Simulation summary

* CoNi3Ag2Sb8 (space group Cm): DFT-PBEsol formation energy from the elements -0.1 eV atom⁻¹
* Bi5SbSe3Te6 (space group Cm): r2SCAN+D4 (remark: doubtful: it includes the strain energy of another functional's geometry) formation energy from the elements -0.3 eV atom⁻¹
* V3InO6 (space group R3): DFT-r2SCAN formation energy from the elements -2.4 eV atom⁻¹
* Mo3W3Si2 (space group R32): r2SCAN-L formation energy from the elements -0.1 eV atom⁻¹
* Hf6VCN6 (space group I4/mmm): SCAN (remark: doubtful: it includes the strain energy of another functional's geometry) formation energy from the elements -1.7 eV atom⁻¹
* cubic pyrochlore Sc2Ge2O7: SevenNet-l3i5 (machine-learned potential) formation energy from the elements -2.5 eV atom⁻¹
* La3In5 (space group Cmcm): DFT-PBEsol formation energy from the elements -0.6 eV atom⁻¹
* Co6BSnPb (space group F-43m): BEEF-vdW formation energy from the elements 0.1 eV atom⁻¹
* Zr2TiN (space group Immm): DFT-r2SCAN formation energy from the elements -1.1 eV atom⁻¹
* Ag3In (space group Pmmn): DFT-r2SCAN formation energy from the elements -0.1 eV atom⁻¹
* Ag4In4Te7Se (space group P1): DFT (LDA) (remark: doubtful: it includes the strain energy of another functional's geometry) formation energy from the elements -0.1 eV atom⁻¹
* AgGa3Al (space group P63mc): SG4 (remark: doubtful: it includes the strain energy of another functional's geometry) formation energy from the elements 0.0 eV atom⁻¹
* YCo2Ga2 (space group P4/nmm): TM (remark: doubtful: it includes the strain energy of another functional's geometry) formation energy from the elements -0.4 eV atom⁻¹
* PoGa2Se4 (space group I4/m): PET-MAD-S 1.6 (machine-learned potential) formation energy from the elements -0.5 eV atom⁻¹
* HfPdCu (space group I4mm): WC (remark: doubtful: it includes the strain energy of another functional's geometry) formation energy from the elements -0.6 eV atom⁻¹
* CuAsSe (space group Pnma): DFT-PBEsol formation energy from the elements -0.1 eV atom⁻¹
* Ga4Al3N7 (space group Cm): r2SCAN+rVV10 formation energy from the elements -1.1 eV atom⁻¹
* HfTi2Pt2NiAl3 (space group Amm2): DFT-PBEsol formation energy from the elements -0.8 eV atom⁻¹
* BaPtAl2 (space group Cmcm): rMS-RPBEl (remark: doubtful: it includes the strain energy of another functional's geometry) formation energy from the elements -0.8 eV atom⁻¹
* Ti2Ta2C3 (space group C2/m): rMS-RPBEl (remark: doubtful: it includes the strain energy of another functional's geometry) formation energy from the elements -0.8 eV atom⁻¹
* CeCoC2 (space group Cc): DFT-HSE06 (remark: doubtful: it includes the strain energy of another functional's geometry) formation energy from the elements -0.3 eV atom⁻¹
* V2MoCr (space group Fm-3m): DFT-HSE06 (remark: doubtful: it includes the strain energy of another functional's geometry) formation energy from the elements 0.2 eV atom⁻¹
* La4AlInO (space group I4mm): SevenNet-0 (machine-learned potential) formation energy from the elements -1.1 eV atom⁻¹
* K2InTiCl6 (space group R-3): MACE-MPA-0 (machine-learned potential) formation energy from the elements -1.7 eV atom⁻¹